Calculated properties

Calculations on the (100) surface of IrInP6 (Pn-3) with r2SCAN yield a surface energy of 0.91 J/m2.
With r2SCAN, we obtain for Al3Sr2O6(3 2 1) surface (I-43m, no. 217) (remark: may be polar) a surface energy of 1.16 J/m2.
Calculations on the (001) surface of CuV2O6 (Pbam) with r2SCAN yield a surface energy of 0.49 J/m2.
Calculations on Hf4Tl2N3(0001) surface (P-3m1, no. 164) with r2SCAN yield a surface energy of 0.45 J/m2.
With r2SCAN, we obtain for the (110) surface of NiGe2O6 (P42/mnm) (no spin) a surface energy of 1.07 J/m2.
Calculations on PdNiMo(1 1 1) surface (Pmmn, no. 59) (no spin) with r2SCAN yield a surface energy of 2.30 J/m2.
With r2SCAN, we obtain for RhLa(0001) surface (P63/mmc, no. 194) a surface energy of 0.41 J/m2.
With r2SCAN+rVV10, we obtain for BiK3Te3(1 1 0) surface (P213, no. 198) a surface energy of 0.30 J/m2.